First-principles data

At the LDA level, tetragonal SrAg₂GaGe [I4mm, no. 107] shows a lowest optical phonon frequency at Γ (imaginary shown as negative) of 53.93 cm^-1.
According to PBEsol, rock-salt barium monoxide has a Hill shear modulus of 37.70 GPa, an isotropic Young's modulus in the Voigt–Reuss–Hill (VRH) scheme of 97.47 GPa, an elastic stiffness coefficient c11 of 136.7 GPa, an elastic stiffness coefficient c12 of 49.28 GPa, an elastic stiffness coefficient c44 of 34.16 GPa and a ν_VRH of 0.293. In experiments on it, the shear modulus is 36.7 GPa, the C11 is 121 GPa (rocksalt), the C12 is 49 GPa, the C44 is 34.4 GPa (rocksalt) and the Poisson's ratio is 0.287 (rock salt, 296 K, adiabatic, Hill average of single-crystal constants, ultrasonic pulse).
At the PET-OMat-S (machine-learned potential) level, monoclinic In₂Ga₂AsSbP₂ [Pm, no. 6] shows a polycrystalline P-wave velocity of 4.417 km/s, an aggregate shear-wave velocity VS of 2.515 km/s and a ΘD (elastic) of 279.2 K.
At the HLE17 level, tetragonal MgIn₂GeN₄ [I-4, no. 82] shows a conduction-band effective mass of 0.15 m0.
According to optB86b-vdW, cubic Ni₄GaGe₃ [Im-3m, no. 229] has a mean density of states in a window of roughly ±0.2 eV centred on EF of 0.446 states/eV per atom.
According to vdW-DF-cx, rhombohedral Al₆WO₁₂ [R-3, no. 148] (remark: doubtful) has a conduction-band effective mass of 6.44 m0.
At the PET-OMat-S (machine-learned potential) level, monoclinic Y₂Fe₂CSi₂ [C2/m, no. 12] (external pressure of 1.5 GPa) shows a mean atomic volume of 15.2 Å³/atom.
According to r2SCAN, rhombohedral BaMgAuAg [R3m, no. 160] has a mean density of states in a window of roughly ±0.2 eV centred on EF of 0.504 states/eV per atom, a ⟨vF⟩ of 6.149 10⁵ m/s, a ħω_p (directional average) of 4.806 eV, an in-plane Drude plasma frequency of 5.354 eV, a c-axis Drude plasma frequency of 3.460 eV and a ρ0λ averaged over transport directions of 15.66 10⁻¹⁶ Ω m².
According to r2SCAN, trigonal CsLiZrF₆ [P312, no. 149] has an εs of 6.1.
At the MACE-MPA-0 (machine-learned potential) level, rhombohedral V₆Mo [R-3, no. 148] (-1.5% (0001) biaxial strain) shows a strain energy of 3.384 meV per atom and an avg. in-plane stress (+ = tension) of -2.818 GPa.
According to LDA, orthorhombic TiCuGaAl [Pmmm, no. 47] has a mean density of states in a window of roughly ±0.2 eV centred on EF of 0.423 states/eV per atom and a ⟨vF⟩ of 4.735 10⁵ m/s.
According to HSE06, cubic cuprous nitride (Cu₃N) [Pm-3m, no. 221] (+1.5% [111] uniaxial strain) has a lowest optical phonon frequency at Γ (imaginary shown as negative) of 101.2 cm^-1.
According to HSE06, rhombohedral Ti₃Mo₃PtAl [R3, no. 146] has a mean density of states in a window of roughly ±0.2 eV centred on EF of 0.583 states/eV per atom.
At the rSCAN level, hexagonal ZrGa₂ [P6/mmm, no. 191] shows a mean density of states in a window of roughly ±0.2 eV centred on EF of 0.168 states/eV per atom and a ⟨vF⟩ of 4.913 10⁵ m/s.
According to PBEsol, tetragonal SrLa₂AlO [P4/mmm, no. 123] has a formation enthalpy of -1.28 eV atom⁻¹.
At the r2SCAN level, tetragonal Cs₂TeBr₄I₂ [I4/mmm, no. 139] shows a conduction-band effective mass of 0.39 m0.
According to PET-MAD-S 1.6 (machine-learned potential), monoclinic Cd₂Si₂AsP₃ [C2, no. 5] has a bulk elastic modulus of 74 GPa.
According to PET-MAD-S 1.6 (machine-learned potential), hexagonal MgAuAs [P6₃mc, no. 186] has a Hill shear modulus of 15.08 GPa, an isotropic Young's modulus in the Voigt–Reuss–Hill (VRH) scheme of 42.46 GPa, an elastic stiffness coefficient c11 of 111.3 GPa, an elastic stiffness coefficient c12 of 102.6 GPa, an elastic stiffness coefficient c13 of 42.52 GPa and an elastic stiffness coefficient c33 of 107.8 GPa.
According to PBEsol, NaCrTiS4 [Cm] (at 2.5 GPa) (remark: without LO-TO splitting) has a highest Γ-point phonon frequency of 412 cm^-1.
According to HSE06, beta-molybdenum digermanide (+1.6% [001] uniaxial strain) has a mean density of states in a window of roughly ±0.2 eV centred on EF of 0.098 states/eV per atom, a strain energy of 4.291 meV per atom and a σ_uniaxial (tensile > 0) of 5.559 GPa.
At the r2SCAN level, AlInO2 [I4mm] (+1% uniaxial strain along [110]) shows a lattice parameter a of 3.650 Å, a unit-cell edge length c of 9.065 Å, a volumetric mass density of 4.779 g/cm3, an average nearest-neighbor distance ⟨dNN⟩ of 1.986 Å, a minimum distance from Al to its nearest neighbors of 1.905 Å and a maximum first-shell Al–neighbour separation r_max of 1.905 Å.
At the PBEsol level, Al3Au4Zn [P4/mmm] shows a mean density of states in a window of roughly ±0.2 eV centred on EF of 0.254 states/eV per atom, an elastic stiffness coefficient c11 of 135.0 GPa, an elastic stiffness coefficient c12 of 119.5 GPa, an elastic stiffness coefficient c13 of 135.2 GPa, an elastic stiffness coefficient c33 of 163.7 GPa and an elastic stiffness coefficient c44 of 37.99 GPa.
At the r2SCAN level, Zr2As [I4/mmm] (on the lattice of Ti2As) (remark: without LO-TO splitting) shows a highest Γ-point phonon frequency of 337 cm^-1.
According to PET-OMAD-S (machine-learned potential), RhCu4Al5 [P4/m] (remark: doubtful: it relaxed to a cell whose proportions differ from the given one's by over 8%) has a bulk elastic modulus of 131 GPa.